Simulation summary

At the LAK level, Cd3Mg2Te5 in R3m (+2.4% (0001) biaxial strain, out-of-plane dimension fixed) shows a hole mass (harmonic mean over directions) of 0.337 m_e.

According to r2SCAN meta-GGA, TaNbO5 in Pm (+1.6% isotropic strain within the (001) plane) (remark: doubtful) has a hole mass (harmonic mean over directions) of 2.174 m_e and an energy relative to the unstrained cell of 10.01 meV/atom.

At the rVV10 level, C12H12S4 in P2_1/c (at a pressure of 8 GPa) (remark: doubtful: the cell isn't fully relaxed) shows a hole mass (harmonic mean over directions) of 0.586 m_e.

At the r2SCAN+D4 level, C26H8I2F14N2O4 in P-1 (remark: doubtful) shows a hole mass (harmonic mean over directions) of 4.865 m_e.

According to r2SCAN+D3(BJ), CTe2 in Pbcn (-2.4% isotropic strain within the (001) plane) has a hole mass (harmonic mean over directions) of 0.322 m_e, an energy relative to the unstrained cell of 1.913 meV/atom and a mean in-plane stress, positive in tension of -0.383 GPa.

According to r2SCAN meta-GGA, Pb2Hg6Se4Te3S in Fmm2 (remark: doubtful) has a hole mass (harmonic mean over directions) of 0.343 m_e.

According to optB86b-vdW, α-PbO in P4/nmm (+4.5% shear strain between [100] and [001]) has a hole mass (harmonic mean over directions) of 2.788 m_e, an energy relative to the unstrained cell of 2.490 meV/atom and a shear stress of 0.879 GPa.

According to DFT (PBEsol), LuScTa2O8 in P2 (remark: doubtful) has a hole mass (harmonic mean over directions) of 2.076 m_e.

At the HISS level, AgNi2IO6 in R3 (remark: not the ground state; doubtful) shows a hole mass (harmonic mean over directions) of 3.393 m_e.

At the LAK level, LiCa2AgCl6 in R3 (at 1.5 GPa) (remark: doubtful) shows a hole mass (harmonic mean over directions) of 4.019 m_e.

According to HSE06 hybrid DFT, ZnMn2TiO6 in R3 has a hole mass (harmonic mean over directions) of 3.075 m_e and a largest spin moment on one atom of 4.320 μB.

At the AM05 level, Al2SeS in P2/m shows a hole mass (harmonic mean over directions) of 1.025 m_e.

According to DFT-LDA, CO2 in Pbcn (at a pressure of 4.5 GPa) (remark: doubtful) has a hole mass (harmonic mean over directions) of 1.999 m_e.

At the r2SCAN meta-GGA level, wurtz-stannite MgCu2SiSe4 (-1% uniaxial strain parallel to [010]) shows a hole mass (harmonic mean over directions) of 0.527 m_e, an energy relative to the unstrained cell of 0.483 meV/atom and a uniaxial stress, positive in tension of -0.672 GPa.

According to r2SCAN meta-GGA, CN in Pnnm (at a pressure of 8 GPa) has a hole mass (harmonic mean over directions) of 0.632 m_e.

According to r2SCAN meta-GGA, Cd3Mg4SSe6 in Cm (remark: doubtful) has a hole mass (harmonic mean over directions) of 0.502 m_e.

At the rSCAN level, LiICl2 in P63/mmc (at 0.5 GPa) shows a hole mass (harmonic mean over directions) of 0.875 m_e.

At the PBEsol+D3(BJ) level, CH4As2O in P-421m (at 3 GPa) shows a hole mass (harmonic mean over directions) of 1.470 m_e.

According to vdW-DF2, baddeleyite (ZrO2) (+4.5% [100]/[010] shear strain) (remark: doubtful) has a hole mass (harmonic mean over directions) of 2.518 m_e.

At the DFT (PBEsol) level, Be2CuScTe4 in I-42m (in the Be2CuGaTe4 lattice) shows a hole mass (harmonic mean over directions) of 0.715 m_e, a shear modulus (Hill average) of 9.61 GPa, a Young's modulus (Hill average) of 27.54 GPa, an elastic constant C11 of 81.81 GPa and an elastic constant C12 of 54.07 GPa.

At the DFT (PBEsol) level, Zr4Pt4SnGeSi2 in Pm (-2.4% uniaxial strain along [001]) shows a hole mass (harmonic mean over directions) of 0.443 m_e, an energy relative to the unstrained cell of 6.622 meV/atom and a uniaxial stress, positive in tension of -4.530 GPa.

According to r2SCAN meta-GGA, Na2Li2SeTe in P4mm (remark: doubtful: two programs disagree under PBEsol) has a hole mass (harmonic mean over directions) of 0.726 m_e.

According to DFT (PBEsol), tetragonal perovskite SrZrO3 (at a pressure of 12 GPa) (remark: doubtful) has a hole mass (harmonic mean over directions) of 0.826 m_e.

At the DFT (PBEsol) level, KAlSeS in P1 shows a hole mass (harmonic mean over directions) of 1.350 m_e and an energy relative to the C2 order of -1.688 meV/atom.